Computed values

compound; space group; case; functional; remark; ¹⁷⁷Hf isotropic hyperfine parameter a_iso [MHz]; ¹⁷⁷Hf dipolar HFC A_dip (A∥ = A_iso + 2A_dip) [MHz]
monoclinic HfO2; #14; O-site vacancy adjacent to La replacing Hf (V_O–La_Hf), charge -2, spin 1/2, on the O site with 3 Hf at a mean 2.08 Å, about C1 symmetry, nucleus: Hf with 6 O at 2.13 to 2.44 Å, with the most spin; PBEsol on HSE06 geometries; "hardly checked against measurements for such a metal; the orbital term is left out, and may be large; the isotropic part lacks core polarization"; 80.7; -8.10
InGaZnO4; #10; O self-interstitial adjacent to Hf replacing In (O_i–Hf_In), Ga and Zn ordered in rows, charge 0, spin 1/2, on the In site with 6 O at a mean 2.19 Å, about Cs symmetry, nucleus: Hf with 7 O at 2.08 to 2.19 Å, part of the defect, 2.08 Å from the atom with the most spin; PBEsol on HSE06 geometries; "this charge is never the stable one; the isotropic part lacks core polarization"; -21.6; -0.66
zircon-type HfSiO4; -; O-site vacancy adjacent to an O-site vacancy (V_O–V_O), charge -3, spin 1/2, about C1 symmetry, nucleus: Hf with 6 O at 2.11 to 2.68 Å and 1 Hf at 3.06 Å, 3.06 Å from the atom with the most spin; PBEsol on HSE06 geometries; "hardly checked against measurements for such a metal; the orbital term is left out, and may be large; the isotropic part lacks core polarization"; 107; 8.88
HfZrO4; #7; Ge replacing Hf (Ge_Hf), polar orthorhombic phase, Hf and Zr in alternate (001) planes, charge -1, spin 1/2, about C1 symmetry, nucleus: Hf with 7 O at 2.07 to 2.26 Å, 3.49 Å from the atom with the most spin; PBEsol on HSE06 geometries; "this charge is never the stable one; the isotropic part lacks core polarization"; 7.58; 1.02